Relaxed structures from a DFT study of S substituting for Si at the coincidence interface of Si-terminated NiSi2(111) with N-terminated TiN(111)

They can include metastable forms and reference structures, such as a clean host or a free molecule. Learned potentials proposed many of the starting structures, and made any amorphous part.

A periodic cell (N48Ni36SSi71Ti36), relaxed in r2SCAN with the first 45 atoms held:
192
Lattice="9.52 3.2978 0 -7.616 6.5957 0 -0.0159 -0.3525 24.9285" pbc="T T T"
Ti 0.306 1.656 19.233
Ti 2.287 3.661 19.218
Ti -0.454 4.377 19.205
Ti -3.348 4.911 19.335
Ti -6.318 5.461 19.349
Ti 3.211 0.944 19.36
Ti -2.504 2.222 19.355
Ti 8.033 2.756 19.421
Ti 5.094 3.204 19.421
Ti 4.212 5.913 19.357
Ti 1.45 6.527 19.365
Ti -1.447 7.036 19.392
N 1.895 2.041 20.399
N -0.888 2.814 20.391
N 1.159 4.834 20.39
N 4.813 1.485 20.456
N 6.697 3.858 20.46
N -1.688 5.34 20.525
N 0.177 7.631 20.457
N 0.099 0.089 20.561
N -3.789 3.319 20.61
N 3.753 4.257 20.557
N -4.71 5.871 20.609
N 3.059 7.093 20.62
Si -4.98 4.329 21.495
Si 1.004 1.163 21.707
Si -1.187 4.036 21.697
Si 2.369 4.491 21.696
Si 6.536 4.207 22.139
Si 0.58 7.601 22.135
Si -3.011 7.752 22.138
Ni -3.132 3.182 22.677
Ni -4.908 6.486 22.681
Ni 2.627 6.594 22.68
Ni 0.74 3.223 22.897
Ni 8.427 3.162 22.915
Ni 4.562 3.312 22.918
Ni -1.251 6.493 22.939
Si -1.142 2.089 23.432
Si 2.664 2.154 23.442
Si 0.696 5.419 23.445
Si 6.453 2.124 23.494
Si -3.08 5.336 23.52
Si 4.481 5.473 23.521
Si 2.723 8.744 23.526
Si -3.085 3.585 0.052
Si -4.927 6.866 0.055
Si 2.666 6.935 0.056
Si 0.762 3.596 0.176
Si 4.536 3.648 0.193
Si 8.422 3.607 0.19
Si -1.175 6.849 0.206
Ni -1.184 2.519 0.898
Ni 2.676 2.453 0.906
Ni 6.465 2.503 0.896
Ni 0.788 5.825 0.895
Ni 4.545 5.848 0.947
Ni -3.077 5.756 0.959
Ni 2.698 9.104 0.951
Si 2.66 4.688 1.639
Si 0.745 1.417 1.657
Si -4.965 4.712 1.732
Si -1.134 4.71 1.659
Si 6.452 4.714 1.658
Si -3.049 7.974 1.681
Si 0.771 8.01 1.661
Si -1.159 2.535 3.226
Si 2.665 2.505 3.233
Si 6.465 2.515 3.236
Si 0.766 5.821 3.218
Si 4.568 5.851 3.248
Si -3.079 5.808 3.264
Si 2.66 9.128 3.251
Ni 2.677 4.71 3.943
Ni 0.734 1.445 3.976
Ni -1.136 4.74 3.981
Ni 6.47 4.724 3.976
Ni -3.05 8.002 4.017
Ni 0.752 8.011 3.979
Ni -4.983 4.743 4.061
Si -3.041 3.628 4.737
Si 0.758 3.632 4.751
Si 4.586 3.632 4.75
Si 8.368 3.627 4.752
Si -1.141 6.907 4.805
Si 2.644 6.904 4.774
Si -5.007 6.961 4.815
Si 2.692 4.741 6.28
Si -3.073 8.046 6.346
Si 0.741 7.997 6.318
Si 0.641 1.521 6.418
Si -1.142 4.694 6.39
Si -5.019 4.792 6.366
Si 6.547 4.789 6.375
Ni 8.354 3.554 7.007
Ni -3.119 3.702 6.969
Ni 0.827 3.722 6.997
Ni 4.6 3.65 7.022
Ni -1.156 6.945 7.115
Ni 2.632 6.9 7.074
Ni -5.033 7.013 7.117
Si 4.556 5.836 7.797
Si -3.101 5.919 7.801
Si 2.656 2.625 7.901
Si 6.448 2.553 7.879
Si 0.719 5.838 7.928
Si 2.631 9.085 7.886
Ni -1.111 2.544 8.232
Si -3.031 3.826 9.196
Si 8.377 3.57 9.293
Si 0.716 3.686 9.318
Si 4.51 3.661 9.373
Si 2.531 6.79 9.495
Si -5.161 7.147 9.526
Si -1.23 7.058 9.537
Ni -3.167 6.053 10.046
Ni 6.457 2.625 10.147
Ni 4.637 5.879 10.057
Ni 0.414 1.589 10.2
Ni 2.665 2.766 10.207
Ni 0.506 5.788 10.199
Ni 2.531 8.962 10.185
Si -4.908 4.776 10.515
Si -1.41 2.747 10.572
S 6.312 4.691 10.969
Si 4.549 1.578 11.208
Si -1.5 5.059 11.325
Si 0.497 7.869 11.264
Si 2.304 3.768 12.208
Si 0.37 1.594 12.326
Si -6.232 5.459 12.347
Si 4.284 6.05 12.277
N 4.763 1.559 12.999
N 3.777 4.463 13.04
N -1.785 5.331 13.045
N 0.199 7.657 13.032
N 1.889 2.214 13.145
N 3.063 7.142 13.112
N 0.231 -0.007 13.157
N 1.156 4.782 13.152
N -0.783 2.541 13.264
N -3.856 3.161 13.268
N -4.806 5.955 13.265
N 6.748 3.754 13.392
Ti -0.181 5.942 14.144
Ti -3.113 6.483 14.141
Ti 6.421 2.072 14.152
Ti -2.163 3.7 14.199
Ti -1.271 0.961 14.398
Ti 3.614 2.626 14.353
Ti 5.493 4.774 14.373
Ti 1.621 8.166 14.403
Ti 1.73 0.531 14.527
Ti 0.684 3.269 14.451
Ti -4.949 4.34 14.522
Ti 2.588 5.469 14.45
N -0.579 4.349 15.532
N -1.488 7.053 15.478
N 3.327 1.01 15.59
N 0.388 1.573 15.646
N -2.482 2.105 15.596
N 7.997 2.645 15.618
N 5.153 3.174 15.597
N 2.328 3.773 15.603
N -3.354 4.868 15.557
N 1.327 6.548 15.581
N -6.277 5.439 15.66
N 4.199 5.956 15.655
Ti 4.847 1.545 16.825
Ti 2.016 2.125 16.844
Ti -0.876 2.67 16.822
Ti 1.037 4.91 16.798
Ti -1.83 5.409 16.756
Ti -4.631 5.971 16.844
Ti 0.107 7.623 16.838
Ti 0.098 -0.078 16.884
Ti -3.744 3.211 16.856
Ti 6.717 3.744 16.874
Ti 3.896 4.339 16.862
Ti 2.933 7.101 16.887
N 0.716 3.236 17.993
N -2.143 3.801 18.041
N 1.667 0.471 18.069
N -1.244 1.038 18.081
N 6.431 2.113 18.144
N 3.616 2.622 18.079
N -4.987 4.332 18.106
N 5.466 4.852 18.116
N 2.639 5.423 18.065
N -0.207 6.012 18.056
N -3.05 6.516 18.093
N 1.65 8.194 18.117

A periodic cell (N48Ni36SSi71Ti36), relaxed in r2SCAN with the first 45 atoms held:
192
Lattice="9.52 3.2978 0 -7.616 6.5957 0 -0.0159 -0.3525 24.9285" pbc="T T T"
Ti 0.306 1.656 19.233
Ti 2.287 3.661 19.218
Ti -0.454 4.377 19.205
Ti -3.348 4.911 19.335
Ti -6.318 5.461 19.349
Ti 3.211 0.944 19.36
Ti -2.504 2.222 19.355
Ti 8.033 2.756 19.421
Ti 5.094 3.204 19.421
Ti 4.212 5.913 19.357
Ti 1.45 6.527 19.365
Ti -1.447 7.036 19.392
N 1.895 2.041 20.399
N -0.888 2.814 20.391
N 1.159 4.834 20.39
N 4.813 1.485 20.456
N 6.697 3.858 20.46
N -1.688 5.34 20.525
N 0.177 7.631 20.457
N 0.099 0.089 20.561
N -3.789 3.319 20.61
N 3.753 4.257 20.557
N -4.71 5.871 20.609
N 3.059 7.093 20.62
Si -4.98 4.329 21.495
Si 1.004 1.163 21.707
Si -1.187 4.036 21.697
Si 2.369 4.491 21.696
Si 6.536 4.207 22.139
Si 0.58 7.601 22.135
Si -3.011 7.752 22.138
Ni -3.132 3.182 22.677
Ni -4.908 6.486 22.681
Ni 2.627 6.594 22.68
Ni 0.74 3.223 22.897
Ni 8.427 3.162 22.915
Ni 4.562 3.312 22.918
Ni -1.251 6.493 22.939
Si -1.142 2.089 23.432
Si 2.664 2.154 23.442
Si 0.696 5.419 23.445
Si 6.453 2.124 23.494
Si -3.08 5.336 23.52
Si 4.481 5.473 23.521
Si 2.723 8.744 23.526
Si -3.077 3.58 0.053
Si -4.915 6.861 0.054
Si 2.676 6.929 0.057
Si 0.771 3.588 0.176
Si 4.547 3.642 0.193
Si 8.435 3.6 0.189
Si -1.159 6.844 0.206
Ni 2.686 2.446 0.903
Ni -1.174 2.509 0.896
Ni 6.479 2.499 0.893
Ni 0.801 5.815 0.899
Ni 4.555 5.839 0.948
Ni 2.714 9.099 0.947
Ni -3.06 5.752 0.956
Si 2.674 4.677 1.645
Si 0.76 1.411 1.658
Si -4.947 4.705 1.726
Si -1.121 4.696 1.658
Si 6.463 4.708 1.66
Si -3.035 7.971 1.675
Si 0.786 8.004 1.656
Si -1.142 2.517 3.224
Si 2.687 2.492 3.23
Si 6.486 2.51 3.232
Si 0.786 5.802 3.221
Si 4.587 5.836 3.248
Si 2.686 9.116 3.247
Si -3.05 5.796 3.259
Ni 0.757 1.431 3.98
Ni -1.115 4.711 3.979
Ni 2.697 4.689 3.954
Ni 6.485 4.715 3.981
Ni -3.026 7.997 4.008
Ni 0.775 8.002 3.968
Ni -4.951 4.733 4.051
Si -3.023 3.615 4.757
Si 0.78 3.615 4.768
Si 4.611 3.618 4.77
Si 8.387 3.621 4.75
Si -4.973 6.95 4.806
Si -1.12 6.887 4.771
Si 2.675 6.89 4.751
Si 2.727 4.708 6.293
Si -3.036 8.033 6.341
Si 0.772 7.987 6.295
Si 0.685 1.499 6.418
Si -1.118 4.646 6.385
Si -4.97 4.779 6.351
Si 6.563 4.774 6.381
Ni 8.377 3.546 7.006
Ni -3.09 3.685 7.006
Ni 0.849 3.689 7.028
Ni 2.681 6.89 7.034
Ni 4.637 3.626 7.056
Ni -1.123 6.894 7.059
Ni -4.974 7.007 7.106
Si 6.485 2.508 7.846
Si 4.606 5.798 7.846
Si -3.074 5.878 7.812
Si 2.671 9.104 7.796
Si 2.711 2.618 7.932
Si 0.766 5.82 7.865
Ni -1.1 2.564 8.317
Si -2.997 3.717 9.267
Si 8.323 3.707 9.303
Si 0.736 3.708 9.366
Si 2.669 6.75 9.367
Si -1.267 6.938 9.396
Si 4.641 3.63 9.504
Si -5.116 7.141 9.516
Ni 2.57 8.985 10.041
Ni 6.516 2.493 10.104
Ni 4.679 5.804 10.134
Ni 0.592 5.852 10.133
Ni -3.169 5.99 10.06
Ni 0.474 1.605 10.194
Ni 2.709 2.772 10.218
Si -4.933 4.733 10.492
Si -1.403 2.698 10.756
S 0.72 7.957 10.816
Si 4.578 1.56 11.212
Si -1.453 5.062 11.327
Si 6.5 4.337 11.413
Si 2.306 3.774 12.217
Si 0.414 1.581 12.323
Si -6.18 5.451 12.342
Si 4.297 6.035 12.284
N 4.765 1.575 13.003
N -1.771 5.334 13.049
N 0.247 -0.03 13.115
N 6.684 3.839 13.115
N 3.765 4.46 13.071
N 3.065 7.143 13.097
N 1.899 2.213 13.15
N -0.77 2.538 13.24
N 1.152 4.78 13.16
N -3.848 3.175 13.269
N -4.786 5.964 13.275
N 0.129 7.625 13.323
Ti -0.198 5.955 14.145
Ti 6.413 2.065 14.168
Ti -2.167 3.706 14.217
Ti -3.1 6.494 14.15
Ti -1.286 0.979 14.369
Ti 3.607 2.634 14.358
Ti 5.465 4.814 14.408
Ti 1.595 8.167 14.38
Ti 1.726 0.525 14.531
Ti 0.682 3.263 14.454
Ti -4.944 4.347 14.522
Ti 2.591 5.468 14.462
N -0.574 4.347 15.546
N -1.506 7.056 15.5
N 3.324 1.01 15.591
N 0.374 1.571 15.63
N -2.478 2.107 15.583
N 7.985 2.666 15.593
N 5.16 3.179 15.584
N 2.325 3.774 15.605
N -3.357 4.87 15.567
N 1.333 6.552 15.603
N -6.279 5.44 15.658
N 4.195 5.964 15.657
Ti 4.838 1.558 16.832
Ti 2.012 2.129 16.836
Ti -0.886 2.653 16.82
Ti -3.737 3.201 16.844
Ti 1.036 4.902 16.812
Ti -1.825 5.419 16.761
Ti 0.102 7.637 16.84
Ti 0.092 -0.075 16.875
Ti 6.717 3.759 16.863
Ti 3.89 4.339 16.866
Ti -4.628 5.972 16.854
Ti 2.954 7.108 16.895
N 0.711 3.233 17.993
N -2.141 3.804 18.04
N 1.664 0.471 18.066
N -1.25 1.031 18.081
N 6.428 2.121 18.142
N 3.606 2.623 18.082
N -4.979 4.332 18.11
N 5.466 4.854 18.117
N 2.637 5.428 18.066
N -0.207 6.017 18.06
N -3.045 6.522 18.095
N 1.656 8.195 18.118

A slab (N48Ni36Si72Ti36), relaxed in r2SCAN with the first 45 atoms held:
192
Lattice="9.52 3.2978 0 -7.616 6.5957 0 0 0 37.05" pbc="T T F"
Ti 0.306 1.656 12.431
Ti 2.287 3.661 12.417
Ti -0.454 4.377 12.404
Ti -3.348 4.911 12.533
Ti 3.202 8.759 12.548
Ti -2.504 2.222 12.554
Ti 5.094 3.204 12.62
Ti 4.212 5.913 12.556
Ti 1.45 6.527 12.563
Ti -1.447 7.036 12.591
Ti -4.405 7.54 12.559
Ti 0.417 9.352 12.62
N 1.895 2.041 13.598
N -0.888 2.814 13.59
N 1.159 4.834 13.589
N 6.697 3.858 13.659
N -1.688 5.34 13.724
N 0.177 7.631 13.656
N -2.803 8.081 13.655
N 0.099 0.089 13.759
N -3.789 3.319 13.809
N 3.753 4.257 13.755
N -4.71 5.871 13.808
N 3.059 7.093 13.819
Si -4.98 4.329 14.694
Si 1.004 1.163 14.906
Si -1.187 4.036 14.895
Si 2.369 4.491 14.895
Si 6.536 4.207 15.338
Si 0.58 7.601 15.334
Si -3.011 7.752 15.336
Ni -3.132 3.182 15.876
Ni -4.908 6.486 15.88
Ni 2.627 6.594 15.879
Ni 0.74 3.223 16.095
Ni 8.427 3.162 16.114
Ni 4.562 3.312 16.117
Ni -1.251 6.493 16.138
Si -1.142 2.089 16.631
Si 2.664 2.154 16.641
Si 0.696 5.419 16.644
Si -3.08 5.336 16.718
Si 4.481 5.473 16.72
Si -1.163 8.72 16.693
Si 2.723 8.744 16.725
N 1.997 2.125 6.501
N -0.873 2.677 6.5
N -3.727 3.229 6.518
N 6.745 3.775 6.527
N 3.901 4.328 6.515
N 1.042 4.887 6.499
N -1.819 5.434 6.511
N -4.671 5.974 6.518
N -7.534 6.524 6.516
N 2.945 7.083 6.519
N 0.086 7.636 6.526
N -2.761 8.176 6.526
Ti -1.183 1.029 7.33
Ti 3.579 2.682 7.33
Ti 0.722 3.231 7.297
Ti -2.133 3.782 7.317
Ti -4.99 4.33 7.334
Ti 5.486 4.878 7.342
Ti 2.628 5.427 7.322
Ti -0.232 5.98 7.325
Ti -3.089 6.533 7.337
Ti -5.945 7.078 7.322
Ti 1.671 8.173 7.342
Ti -1.183 8.726 7.361
N 0.393 1.575 8.838
N 2.318 3.772 8.838
N -0.546 4.34 8.834
N 5.162 3.219 8.885
N -3.403 4.881 8.878
N -6.264 5.43 8.883
N 7.049 5.429 8.867
N 4.212 5.973 8.883
N 1.367 6.543 8.866
N -1.488 7.083 8.881
N -4.348 7.611 8.865
N 0.395 9.285 8.885
Ti 1.992 2.112 9.978
Ti -0.88 2.685 9.973
Ti -3.734 3.233 10.034
Ti 3.898 4.327 10.013
Ti 1.054 4.89 9.973
Ti -1.817 5.434 9.998
Ti -4.673 5.966 10.036
Ti -7.534 6.525 10.013
Ti 2.952 7.086 10.043
Ti 6.732 3.783 10.066
Ti 0.103 7.642 10.061
Ti -2.766 8.16 10.06
N 0.719 3.228 11.178
N -2.138 3.797 11.239
N 2.64 5.42 11.249
N -5.958 7.066 11.249
N 3.586 2.629 11.268
N -4.992 4.328 11.297
N 8.29 4.347 11.269
N 5.463 4.866 11.301
N -0.191 6.013 11.258
N -3.068 6.52 11.29
N 1.67 8.198 11.3
N -1.183 8.73 11.346
Si -3.104 3.206 18.187
Si -4.94 6.483 18.189
Si 2.652 6.558 18.19
Si 0.743 3.214 18.309
Si 8.414 3.226 18.323
Si 4.517 3.266 18.324
Si -1.184 6.469 18.339
Ni -1.201 2.135 19.041
Ni 2.654 2.066 19.034
Ni 0.776 5.441 19.036
Ni -1.164 8.723 19.018
Ni -3.085 5.373 19.091
Ni 4.523 5.459 19.086
Ni 2.687 8.721 19.102
Si 0.73 1.034 19.814
Si -1.145 4.321 19.807
Si 2.642 4.294 19.787
Si 6.433 4.33 19.804
Si -3.059 7.593 19.806
Si 0.75 7.627 19.8
Si -4.97 4.321 19.869
Si -1.175 2.128 21.379
Si 2.651 2.089 21.369
Si -3.075 5.401 21.401
Si 0.756 5.413 21.364
Si 4.549 5.437 21.392
Si -1.164 8.723 21.363
Si 2.652 8.72 21.409
Ni -1.139 4.328 22.137
Ni 2.653 4.278 22.103
Ni 6.445 4.325 22.132
Ni -3.049 7.606 22.13
Ni 0.722 7.613 22.123
Ni 0.722 1.036 22.154
Ni -4.971 4.327 22.201
Si -3.038 3.218 22.933
Si 4.574 3.214 22.921
Si 8.341 3.225 22.919
Si 2.629 6.49 22.867
Si -4.986 6.551 22.935
Si 0.735 3.219 22.959
Si -1.167 6.495 22.959
Si -4.971 4.345 24.501
Si 2.666 4.284 24.451
Si 6.527 4.357 24.539
Si -3.056 7.621 24.475
Si 0.71 7.578 24.458
Si 0.646 1.081 24.589
Si -1.143 4.264 24.555
Ni 2.62 6.47 25.127
Ni 8.328 3.13 25.185
Ni 4.588 3.212 25.211
Ni -3.073 3.256 25.203
Ni -4.966 6.581 25.217
Ni 0.796 3.274 25.259
Ni -1.188 6.502 25.271
Si 4.551 5.429 25.923
Si 2.654 8.681 25.869
Si 2.667 2.161 26.055
Si -3.105 5.428 26.064
Si 0.723 5.436 26.063
Si -1.172 8.71 26.067
Ni -1.118 2.047 26.571
Si -3.021 3.213 27.52
Si 8.357 3.175 27.531
Si 2.581 6.458 27.495
Si 0.665 3.196 27.622
Si 4.527 3.257 27.572
Si -5.037 6.604 27.604
Si -1.218 6.576 27.644
Ni 4.534 5.493 28.123
Ni 2.664 8.581 28.054
Ni 2.678 2.233 28.361
Ni -3.134 5.433 28.351
Ni 0.674 5.436 28.372
Ni -1.204 8.78 28.384
Ni 0.54 1.052 28.635
Si -1.332 2.12 29.011
Si 2.657 4.452 29.148
Si -3.112 7.629 29.128
Si 0.774 7.71 29.134
Si -1.235 4.482 29.169
Si 4.5 7.627 29.238
Si 6.117 4.303 29.369
Si 2.598 9.043 30.29
Si 1.861 1.453 30.433
Si 4.355 5.471 30.541

A slab (N48Ni36SSi71Ti36), relaxed in r2SCAN with the first 45 atoms held:
192
Lattice="9.52 3.2978 0 -7.616 6.5957 0 0 0 37.05" pbc="T T F"
Ti 0.306 1.656 12.431
Ti 2.287 3.661 12.417
Ti -0.454 4.377 12.404
Ti -3.348 4.911 12.533
Ti 3.202 8.759 12.548
Ti -2.504 2.222 12.554
Ti 5.094 3.204 12.62
Ti 4.212 5.913 12.556
Ti 1.45 6.527 12.563
Ti -1.447 7.036 12.591
Ti -4.405 7.54 12.559
Ti 0.417 9.352 12.62
N 1.895 2.041 13.598
N -0.888 2.814 13.59
N 1.159 4.834 13.589
N 6.697 3.858 13.659
N -1.688 5.34 13.724
N 0.177 7.631 13.656
N -2.803 8.081 13.655
N 0.099 0.089 13.759
N -3.789 3.319 13.809
N 3.753 4.257 13.755
N -4.71 5.871 13.808
N 3.059 7.093 13.819
Si -4.98 4.329 14.694
Si 1.004 1.163 14.906
Si -1.187 4.036 14.895
Si 2.369 4.491 14.895
Si 6.536 4.207 15.338
Si 0.58 7.601 15.334
Si -3.011 7.752 15.336
Ni -3.132 3.182 15.876
Ni -4.908 6.486 15.88
Ni 2.627 6.594 15.879
Ni 0.74 3.223 16.095
Ni 8.427 3.162 16.114
Ni 4.562 3.312 16.117
Ni -1.251 6.493 16.138
Si -1.142 2.089 16.631
Si 2.664 2.154 16.641
Si 0.696 5.419 16.644
Si -3.08 5.336 16.718
Si 4.481 5.473 16.72
Si -1.163 8.72 16.693
Si 2.723 8.744 16.725
N 1.996 2.124 6.501
N -0.874 2.677 6.5
N -3.728 3.228 6.519
N 6.744 3.774 6.528
N 3.9 4.327 6.516
N 1.041 4.886 6.5
N -1.82 5.434 6.512
N -4.672 5.973 6.518
N 2.944 7.082 6.52
N 0.085 7.636 6.527
N -2.762 8.175 6.526
N 1.985 9.821 6.516
Ti -1.184 1.028 7.331
Ti 3.578 2.681 7.33
Ti 0.72 3.23 7.298
Ti -2.134 3.782 7.318
Ti -4.992 4.329 7.335
Ti 5.485 4.878 7.343
Ti 2.626 5.426 7.323
Ti -0.233 5.98 7.326
Ti -3.09 6.533 7.337
Ti -5.947 7.077 7.322
Ti 1.67 8.173 7.343
Ti -1.184 8.726 7.362
N 0.393 1.575 8.839
N 2.318 3.772 8.839
N -0.547 4.34 8.835
N 5.161 3.218 8.886
N -3.403 4.881 8.879
N -6.265 5.429 8.884
N 7.048 5.429 8.867
N 4.211 5.973 8.883
N 1.366 6.543 8.866
N -1.489 7.082 8.881
N -4.349 7.61 8.866
N 0.394 9.285 8.886
Ti 1.992 2.111 9.978
Ti -0.881 2.685 9.974
Ti 3.898 4.327 10.014
Ti 1.054 4.89 9.973
Ti -1.818 5.434 9.998
Ti -4.673 5.966 10.036
Ti -7.534 6.525 10.014
Ti 5.785 6.53 10.035
Ti 2.951 7.086 10.043
Ti 6.731 3.783 10.067
Ti 0.102 7.642 10.062
Ti -2.767 8.159 10.06
N 0.719 3.228 11.178
N -2.138 3.797 11.239
N 2.64 5.42 11.249
N -5.958 7.066 11.249
N 3.586 2.629 11.268
N -4.992 4.328 11.298
N 8.289 4.347 11.269
N 5.463 4.866 11.301
N -0.192 6.013 11.258
N -3.068 6.52 11.29
N 1.669 8.198 11.3
N -1.183 8.729 11.346
Si -3.105 3.21 18.187
Si -4.944 6.487 18.188
Si 2.654 6.557 18.191
Si 0.741 3.22 18.308
Si 8.408 3.229 18.322
Si 4.513 3.269 18.324
Si -1.186 6.473 18.338
Ni -1.204 2.14 19.036
Ni 2.652 2.07 19.036
Ni 0.775 5.448 19.037
Ni -1.171 8.725 19.018
Ni -3.088 5.381 19.089
Ni 4.529 5.459 19.096
Ni 2.682 8.722 19.094
Si 0.725 1.035 19.808
Si -1.149 4.326 19.801
Si 2.64 4.299 19.786
Si 6.44 4.328 19.815
Si -3.064 7.598 19.813
Si 0.744 7.634 19.802
Si -4.973 4.327 19.863
Si -1.179 2.133 21.374
Si 2.643 2.096 21.369
Si -3.082 5.41 21.397
Si 0.749 5.422 21.363
Si 4.556 5.435 21.401
Si -1.173 8.722 21.365
Si 2.642 8.724 21.399
Ni 0.712 1.036 22.142
Ni -1.149 4.338 22.127
Ni 2.648 4.286 22.101
Ni -3.062 7.613 22.148
Ni 0.712 7.626 22.127
Ni -4.979 4.336 22.19
Ni 6.463 4.315 22.151
Si -3.047 3.22 22.914
Si 0.726 3.22 22.939
Si 4.573 3.226 22.924
Si 2.621 6.502 22.854
Si -5.003 6.554 22.934
Si 8.355 3.223 22.963
Si -1.173 6.503 22.959
Si 2.658 4.285 24.442
Si -4.993 4.349 24.488
Si -1.171 4.258 24.544
Si -3.068 7.633 24.49
Si 0.701 7.585 24.463
Si 0.65 1.072 24.571
Si 6.561 4.349 24.566
Ni 2.597 6.474 25.105
Ni -3.108 3.249 25.166
Ni 4.588 3.232 25.215
Ni 0.777 3.261 25.228
Ni -4.994 6.583 25.216
Ni 8.381 3.113 25.259
Ni -1.203 6.509 25.277
Si 4.535 5.446 25.921
Si 2.663 2.168 26.018
Si -3.13 5.411 26.017
Si 0.713 5.415 26.016
Si 2.69 8.654 25.967
Si -1.159 8.73 26.065
Ni -1.165 2.081 26.537
Si 2.553 6.4 27.434
Si -2.978 3.203 27.502
Si 0.666 3.155 27.585
Si 8.516 3.18 27.604
Si 4.572 3.295 27.565
Si -4.981 6.647 27.611
Si -1.187 6.609 27.634
Ni 4.541 5.533 28.151
Ni 2.858 8.446 28.19
Ni 2.691 2.306 28.278
Ni 0.66 5.425 28.319
Ni -3.065 5.451 28.257
Ni -1.146 8.832 28.371
Ni 0.73 0.902 28.913
Si -1.19 2.048 28.987
Si -1.206 4.415 29.071
Si 2.615 4.445 29.078
Si -3.032 7.64 29.103
Si 0.754 7.64 29.084
Si 6.169 4.418 29.308
S 4.146 7.602 30.169
Si 2.509 1.209 30.315
Si 2.339 8.974 30.409
Si 4.224 5.345 30.569
